DFT results

formula  space group  theory  magnetic moment [μ_B/atom]
RhPd14Zn  Amm2  r²SCAN  0.38
CeAm2O4  Pbam  r²SCAN+U  2.00
Co2RhAl3  P4/mmm  r²SCAN  0.00
K2SrV3F12  C2/m  r²SCAN+U  0.39
Ti6Fe5Rh  Cmmm  r²SCAN  0.10
Ca2EuTaO6  Pc  r²SCAN  0.60
Y8MgAg2  C2/m  r²SCAN  0.05
Y2CuSn  P2_1/m  r²SCAN  0.22